formula; system; method; remark; result
a-In–Ga–Zn–O with cation ratio In:Ga:Zn = 3:1:1; "In atom (neighbours O at 2.14, 2.14, 2.15, 2.18 and 2.22 Å; nearest metal Zn at 3.02 Å; 4.5 Å from the defect) at an O vacancy (charge +1; the missing O was bonded to 3 In and 1 Zn; nearest metals In at 2.1 Å, In at 2.3 Å, Zn at 2.6 Å, In at 2.7 Å and Zn at 2.9 Å)"; LAK on r²SCAN geometries; "a learned potential made the glass; it may ionize in a larger cell; this form is never the stable one in HSE06"; "atomic s spin population ρs in the PAW sphere 0.005 electrons; np↑ − np↓ within the atomic PAW sphere 0.000 electrons; l = 2 spin population in the atom's PAW augmentation sphere 0.000 electrons"
amorphous form of InGaZnO4; "H atom (neighbours Zn at 1.65 Å (which has 3 O), In at 2.02 Å (5 O); nearest O at 2.51 and 2.53 Å; H at 1.91 Å) with the most spin in its sphere at an O vacancy holding two H (charge +1; as two H on metals; the missing O was bonded to 3 In and 1 Zn; nearest metals Zn at 1.7 Å, In at 2.3 Å, In at 2.3 Å, In at 2.5 Å and Zn at 3.0 Å)"; DFT-r2SCAN; "a learned potential made the glass; the structure isn't a minimum in HSE06; this form is never the stable one in HSE06"; atomic s spin population ρs in the PAW sphere 0.163 electrons